DFT results

La<sub>3</sub>InO<sub>6</sub> (space group #148), neutral vacant O site (Vac<sub>O</sub>) by DFT (r2SCAN) -> total magnetic moment change ΔM upon vacancy formation 0.00 μ_B
Mg<sub>2</sub>ZrN<sub>2</sub> (space group #164), neutral vacant N site (Vac<sub>N</sub>) by r2SCAN+rVV10 -> total magnetic moment change ΔM upon vacancy formation 0.00 μ_B
Gd24Ga8O47 (space group Pm), neutral Ga vacancy by DFT (r2SCAN) -> total magnetic moment change ΔM upon vacancy formation -1 μ_B
Ba<sub>3</sub>GaN<sub>3</sub> (space group #176), neutral vacant N site (Vac<sub>N</sub>) by DFT (r2SCAN) (remark: unsure) -> total magnetic moment change ΔM upon vacancy formation 0.00 μ_B
Tc<sub>3</sub>NiPd<sub>2</sub> (space group #59), neutral vacant Ni site (Vac<sub>Ni</sub>) by DFT (r2SCAN) -> total magnetic moment change ΔM upon vacancy formation 0.00 μ_B
Na<sub>2</sub>Mo<sub>3</sub>Se<sub>4</sub> (space group #2), neutral vacant Se site (Vac<sub>Se</sub>) by DFT (r2SCAN) -> total magnetic moment change ΔM upon vacancy formation 0.00 μ_B
Y<sub>2</sub>FeOs<sub>3</sub>Si<sub>4</sub> (space group #115), neutral vacant Y site (Vac<sub>Y</sub>) by DFT (r2SCAN) -> total magnetic moment change ΔM upon vacancy formation 0.74 μ_B
TlSr<sub>2</sub>ScV<sub>2</sub>O<sub>10</sub> (space group #2), neutral vacant O site (Va<sub>O</sub>) by B3LYP -> total magnetic moment change ΔM upon vacancy formation 0.00 μ_B